Calculated properties

dissociative electron capture by gaseous CHFCl to give CHCl⁻ and atomic fluorine was studied in CCSD(T)//ωB97X-D3(BJ) (remark: not checked against measurements), where its thermochemical onset at 0 K equals 3.55 eV.
Within CCSD(T)//ωB97X-D3(BJ), the gas-phase dissociative electron attachment e⁻ + SiHMe2Cl → SiHMeCl + CH3⁻ (remark: not checked against measurements) is found to have a thermochemical onset at 0 K of 3.88 eV.
the gas-phase dissociative electron attachment e⁻ + TaOI → TaO + I⁻ was studied in ωB97M-V//ωB97X-D3(BJ) (remark: not checked against measurements; a ground state's spin is unsure), where its thermochemical onset at 0 K equals -0.19 eV.
the polar dissociation of an isolated Ru(CO)₃(N₂) molecule to Ru(CO)₃⁻ and N₂⁺ by electron impact was studied in PBE0-D3(BJ)//ωB97X-D3(BJ) (remark: not checked against measurements), where its thermochemical onset at 0 K equals 14.85 eV.
Within ωB97M-V//ωB97X-D3(BJ), the gas-phase dissociative electron attachment e⁻ + HfI(NMe2) → Hf(NMe2) + I⁻ (remark: not checked against measurements) is found to have a thermochemical onset at 0 K of 0.65 eV.
Within PBE0-D3(BJ)//ωB97X-D3(BJ), electron-induced dipolar dissociation (DD) of an isolated CuS molecule into Cu⁺ and S⁻ (remark: not checked against measurements) is found to have a thermochemical onset at 0 K of 8.80 eV.
Within B2GP-PLYP-D3(BJ)//ωB97X-D3(BJ), the gas-phase ion-pair formation e⁻ + RhF(NH2) → RhF⁺ + NH2⁻ + e⁻ (remark: not checked against measurements; a ground state's spin is unsure) is found to have a thermochemical onset at 0 K of 11.29 eV.
Within B2GP-PLYP-D3(BJ)//ωB97X-D3(BJ), the gas-phase dissociative electron attachment e⁻ + AlF3(thf) → AlF3⁻ + THF (thf: tetrahydrofuran) (remark: not checked against measurements) is found to have a thermochemical onset at 0 K of 0.78 eV.
the gas-phase dissociative electron attachment e⁻ + SnMe2F2 → SnMe2F + F⁻ was studied in r2SCAN-D4//ωB97X-D3(BJ) (remark: not checked against measurements), where its thermochemical onset at 0 K equals 1.85 eV.
Within PBE0-D3(BJ)//ωB97X-D3(BJ), I-atom loss on electron ionization of gaseous GeOI (products: GeO⁺ + I + 2 e⁻) (remark: not checked against measurements) is found to have a thermochemical onset at 0 K of 11.28 eV.
Within B2GP-PLYP-D3(BJ)//ωB97X-D3(BJ), the gas-phase ion-pair dissociation e⁻ + GeH(OH)₃ → Ge(OH)₃⁺ + H⁻ + e⁻ (remark: not checked against measurements) is found to have a thermochemical onset at 0 K of 10.60 eV.
Within ωB97M-V//ωB97X-D3(BJ), the gas-phase dissociative ionization e⁻ + RhCp(chd) → Rh(chd)⁺ + Cp + 2 e⁻ (chd: 1,3-cyclohexadiene) (remark: not checked against measurements) is found to have a thermochemical onset at 0 K of 10.23 eV.
dissociative electron attachment to gas-phase BN yielding B⁻ and N (parent molecule: boron mononitride) was studied in CCSD(T)//ωB97X-D3(BJ) (remark: not checked against measurements), where its thermochemical onset at 0 K equals 4.07 eV.
the gas-phase dissociative electron attachment e⁻ + MnI(CO) → Mn(CO)⁻ + I was studied in r2SCAN-D4//ωB97X-D3(BJ) (remark: not checked against measurements), where its thermochemical onset at 0 K equals 2.80 eV.
Within r2SCAN-D4//ωB97X-D3(BJ), the gas-phase dissociative ionization e⁻ + InH3(NH3) → InH2(NH3) + H⁺ + 2 e⁻ (remark: not checked against measurements) is found to have a thermochemical onset at 0 K of 16.66 eV.
the gas-phase dissociative ionization e⁻ + CF2ClI → CF2Cl⁺ + I + 2 e⁻ was studied in r2SCAN-D4//ωB97X-D3(BJ), where its thermochemical onset at 0 K equals 10.51 eV.
Within ωB97M-V//ωB97X-D3(BJ), the ion-pair process e⁻ + AlCl₂(NSi₂H₆)(g) → AlCl₂⁻(g) + NSi₂H₆⁺(g, rearranged) + e⁻ (remark: not checked against measurements) is found to have a thermochemical onset at 0 K of 8.15 eV.
the dissociative attachment process e + RuHCl₂ → H⁻ + RuCl₂ in the gas phase was studied in CCSD(T)//ωB97X-D3(BJ) (remark: not checked against measurements), where its thermochemical onset at 0 K equals 1.57 eV.
the gas-phase dissociative ionization e⁻ + InMe(SMe) → In(SMe)⁺ + CH3 + 2 e⁻ was studied in ωB97M-V//ωB97X-D3(BJ) (remark: not checked against measurements), where its thermochemical onset at 0 K equals 8.77 eV.
Within r2SCAN-D4//ωB97X-D3(BJ), the gas-phase electron-impact dissociative ionization ReO₂F₃ + e⁻ → F⁺ + ReO₂F₂ + 2e⁻ (remark: not checked against measurements) is found to have a thermochemical onset at 0 K of 21.96 eV.
Within r2SCAN-D4//ωB97X-D3(BJ), electron-induced dipolar dissociation (DD) of an isolated CoH molecule into Co⁺ and H⁻ (remark: not checked against measurements) is found to have a thermochemical onset at 0 K of 9.91 eV.
Within PBE0-D3(BJ)//ωB97X-D3(BJ), the SiCl⁻ + NH₂ channel of dissociative attachment to SiCl(NH₂) in the gas phase (remark: not checked against measurements) is found to have a thermochemical onset at 0 K of 3.07 eV.
the gas-phase dissociative electron attachment e⁻ + Y(MeCp) → Y + MeCp⁻ was studied in ωB97M-V//ωB97X-D3(BJ) (remark: not checked against measurements; a ground state's spin is unsure; an atom's spin-orbit lowering may be too small), where its thermochemical onset at 0 K equals 2.37 eV.
Within ωB97M-V//ωB97X-D3(BJ), the gas-phase dissociative ionization e⁻ + Si(O)Me → SiMe + O⁺ + 2 e⁻ (remark: not checked against measurements) is found to have a thermochemical onset at 0 K of 19.87 eV.
Within ωB97M-V//ωB97X-D3(BJ), the gas-phase dissociative ionization e⁻ + TiH4 → TiH3 + H⁺ + 2 e⁻ (remark: not checked against measurements) is found to have a thermochemical onset at 0 K of 15.71 eV.
Within PBE0-D3(BJ)//ωB97X-D3(BJ), the gas-phase dissociative ionization e⁻ + InCl3(OMe2) → InCl3 + Me2O⁺ + 2 e⁻ (remark: not checked against measurements) is found to have a thermochemical onset at 0 K of 10.55 eV.
the gas-phase dissociative ionization e⁻ + n-C3F7OCH3 → CH3OCFCF2CF3⁺ + F + 2 e⁻ (parent molecule: heptafluoropropyl methyl ether) was studied in ωB97M-V//ωB97X-D3(BJ), where its thermochemical onset at 0 K equals 12.54 eV.
Within ωB97M-V//ωB97X-D3(BJ), the gas-phase electron-impact dissociative ionization SnOBr₂ + e⁻ → SnOBr⁺ (rearranged) + Br + 2e⁻ (remark: not checked against measurements) is found to have a thermochemical onset at 0 K of 10.44 eV.
Within r2SCAN-D4//ωB97X-D3(BJ), the gas-phase dissociative ionization e⁻ + FeCpMe(CO) → FeMe(CO)⁺ + Cp + 2 e⁻ (remark: not checked against measurements) is found to have a thermochemical onset at 0 K of 10.92 eV.
Within CCSD(T)//ωB97X-D3(BJ), the gas-phase dissociative ionization e⁻ + Al(acac) → Al + acac⁺ (rearranged) + 2 e⁻ (acac: acetylacetonato) (remark: not checked against measurements) is found to have a thermochemical onset at 0 K of 13.53 eV.
Within B2GP-PLYP-D3(BJ)//ωB97X-D3(BJ), the gas-phase dissociative ionization e⁻ + TeEtF → TeF⁺ + C2H5 + 2 e⁻ (remark: not checked against measurements) is found to have a thermochemical onset at 0 K of 11.30 eV.
Within B2GP-PLYP-D3(BJ)//ωB97X-D3(BJ), the gas-phase dissociative ionization e⁻ + nPrSH → CH3CH2CHSH⁺ + H + 2 e⁻ (parent molecule: 1-propanethiol) (remark: not checked against measurements) is found to have a thermochemical onset at 0 K of 10.60 eV.